| Compound | Symmetry | Functional | Result |
|---|---|---|---|
| Ce2Pt8P | Amm2 | r2SCAN | EFG V_zz (P) 3.56 ×10²¹ V/m²; P quadrupolar asymmetry parameter η_Q 0.15 |
| monoclinic Ta4Nb5Pt2 | #12 | r2SCAN | resistivity–mean free path product along the worst axis 18.9 ×10⁻¹⁶ Ω m² |
| half-Heusler YbPtSb | - | r2SCAN | net magnetic moment μ 0.00 μ_B/atom |
| FeCo2 | Cmmm | r2SCAN | σ_abs/V for a small spherical nanoparticle in water at λ = 400–700 nm 15 μm²/μm³; σ_abs/V for a small spherical nanoparticle in water at λ = 700–1350 nm 5.9 μm²/μm³ |